Computed values

Compound & Case & Theory & Remark & Initial-state O 1s core-level binding energy shift relative to the O average in the defect-free film [eV] & O 1s BE shift (initial state only, same atom, defective minus pristine) [eV] \\
\hline
amorphous indium gallium oxide with an atomic In:Ga ratio of 2:1 & O atom (bonded to 2 In and 1 Ga; 3.40 Å from the defect) at interstitial H (charge +1; as a hydroxyl; nearest metals In at 2.4 Å, In at 2.4 Å, In at 2.7 Å, Ga at 2.7 Å and Ga at 2.9 Å) & r2SCAN meta-GGA & not checked against measurements; a learned potential made the glass; without the cell's charged background, about 0.2 eV higher per unit of positive charge; with the core hole its sign may differ & -0.34 & 0.07 \\